compound & case & functional & remark & result \\
\hline
single Fe adatom at a densely packed step edge of Mo(110) & - & r²SCAN+rVV10 & this method missed its lab check on barriers; the slab's magnetism may be an artefact & hopping barrier on the upper terrace 0.417 eV; hopping barrier along the step's foot 0.513 eV; barrier for descending the step by a hop, from its upper edge 0.994 eV; Ehrlich-Schwoebel barrier by a hop (descent saddle less terrace saddle) 0.840 eV; barrier for descending the step by exchange, from its upper edge 0.950 eV; Ehrlich-Schwoebel barrier by exchange (descent saddle less terrace saddle) 0.796 eV \\
MgZnO2 (Pmc21) with 6.25% of the Zn sites occupied by Si (1.3×10²¹ cm⁻³) & ordered alloy phase, periodic dopants in the neutral charge state, undoped r2SCAN lattice vectors, spin-orbit effects omitted & TASK on r²SCAN geometries & the same calculation in HSE06 missed its lab check & calculated change in the band gap (undoped host with as many electrons in jellium) -0.182 eV; rise of the absorption edge (undoped host with as many electrons in jellium) 1.354 eV; optical effective mass (undoped host with as many electrons in jellium) 0.593 m_e; unscreened plasma energy (undoped host with as many electrons in jellium) 2.48 eV \\